FeSiO3 (C2/c): calculated and measured properties

Bulk modulus
- expt.: 113 GPa (clinoferrosilite, C2/c, single crystal, isothermal, third-order Birch-Murnaghan fit, high-pressure phase extrapolated to zero pressure, high-pressure single-crystal XRD)
- calculated, r2SCAN+U: 83 GPa